{"formula": "cubic InAl3As4", "sg": "P-43m", "xc": "DFT-r2SCAN", "strongest infrared line [cm-1]": 346, "strongest infrared line's intensity [km/mol]": 1960, "total infrared intensity [km/mol]": 2528, "highest polar longitudinal frequency [cm-1]": 382}
{"formula": "tetragonal Na2[B(OH)4]Cl", "sg": "P4/nmm", "xc": "DFT-r2SCAN", "strongest infrared line [cm-1]": 3664, "strongest infrared line's intensity [km/mol]": 1463, "total infrared intensity [km/mol]": 5518, "highest polar longitudinal frequency [cm-1]": 3707}
{"formula": "Lu2Cu(SO4)2(TeO3)2", "sg": "P-1", "xc": "r2SCAN and HSE06", "strongest infrared line [cm-1]": 1163, "strongest infrared line's intensity [km/mol]": 2464, "total infrared intensity [km/mol]": 15224, "highest polar longitudinal frequency [cm-1]": 1235}
{"formula": "tetragonal TlGaSe2 (thallium gallium selenide)", "sg": "I4/mcm", "xc": "r2SCAN+rVV10 and r2SCAN", "strongest infrared line [cm-1]": 212, "strongest infrared line's intensity [km/mol]": 401, "total infrared intensity [km/mol]": 856, "highest polar longitudinal frequency [cm-1]": 259}
{"formula": "triclinic As2Te2S", "sg": "P-1", "xc": "r2SCAN+rVV10 and r2SCAN", "strongest infrared line [cm-1]": 358, "strongest infrared line's intensity [km/mol]": 257, "total infrared intensity [km/mol]": 782, "highest polar longitudinal frequency [cm-1]": 370}
{"formula": "tetragonal InAsS4", "sg": "I-4", "xc": "r2SCAN+rVV10 and r2SCAN", "strongest infrared line [cm-1]": 310, "strongest infrared line's intensity [km/mol]": 505, "total infrared intensity [km/mol]": 1549, "highest polar longitudinal frequency [cm-1]": 427}
{"formula": "triclinic In2SiS3", "sg": "P-1", "xc": "r2SCAN+rVV10 and r2SCAN", "strongest infrared line [cm-1]": 493, "strongest infrared line's intensity [km/mol]": 613, "total infrared intensity [km/mol]": 2524, "highest polar longitudinal frequency [cm-1]": 579}
{"formula": "orthorhombic Fe3O4 (triiron tetraoxide)", "sg": "Cmcm", "xc": "r2SCAN+U and HSE06", "strongest infrared line [cm-1]": 346, "strongest infrared line's intensity [km/mol]": 2126, "total infrared intensity [km/mol]": 6988, "highest polar longitudinal frequency [cm-1]": 638}
{"formula": "tetragonal KNaSmTaO5", "sg": "P4/nmm", "xc": "DFT-r2SCAN", "strongest infrared line [cm-1]": 338, "strongest infrared line's intensity [km/mol]": 1978, "total infrared intensity [km/mol]": 5388, "highest polar longitudinal frequency [cm-1]": 846}
{"formula": "trigonal CaZn7O8", "sg": "P3m1", "xc": "DFT-r2SCAN", "strongest infrared line [cm-1]": 374, "strongest infrared line's intensity [km/mol]": 4128, "total infrared intensity [km/mol]": 8239, "highest polar longitudinal frequency [cm-1]": 586}
{"formula": "InP", "sg": "P42/mnm", "measured": "InP (F-43m): zone-centre LO phonon = 348 cm⁻¹ (300 K)", "xc": "r2SCAN+rVV10 and r2SCAN", "strongest infrared line [cm-1]": 267, "strongest infrared line's intensity [km/mol]": 267, "total infrared intensity [km/mol]": 736, "highest polar longitudinal frequency [cm-1]": 359}
{"formula": "tetragonal Zn3CoAl8O16", "sg": "P-4m2", "xc": "r2SCAN+U and HSE06", "strongest infrared line [cm-1]": 482, "strongest infrared line's intensity [km/mol]": 8068, "total infrared intensity [km/mol]": 20001, "highest polar longitudinal frequency [cm-1]": 835}
{"formula": "zincblende gallium monophosphide", "sg": "F-43m", "measured": "zone-centre LO phonon = 403 cm⁻¹ (300 K, Raman)", "xc": "DFT-r2SCAN", "strongest infrared line [cm-1]": 360, "strongest infrared line's intensity [km/mol]": 629, "total infrared intensity [km/mol]": 629, "highest polar longitudinal frequency [cm-1]": 397}
{"formula": "monoclinic Si2SeS3", "sg": "Cm", "xc": "r2SCAN+rVV10 and r2SCAN", "strongest infrared line [cm-1]": 457, "strongest infrared line's intensity [km/mol]": 1577, "total infrared intensity [km/mol]": 2200, "highest polar longitudinal frequency [cm-1]": 606}
{"formula": "monoclinic Mg2Si5N8", "sg": "Cc", "xc": "DFT-r2SCAN", "strongest infrared line [cm-1]": 865, "strongest infrared line's intensity [km/mol]": 2404, "total infrared intensity [km/mol]": 17324, "highest polar longitudinal frequency [cm-1]": 1124}
{"formula": "rhombohedral PdZrF6", "sg": "R-3", "xc": "r2SCAN and HSE06", "strongest infrared line [cm-1]": 468, "strongest infrared line's intensity [km/mol]": 1677, "total infrared intensity [km/mol]": 3281, "highest polar longitudinal frequency [cm-1]": 639}